First-principles data

Calculations on Nb2Re3 (space group C2/m) with HSE yield a ΔEf of -0.2 eV per atom.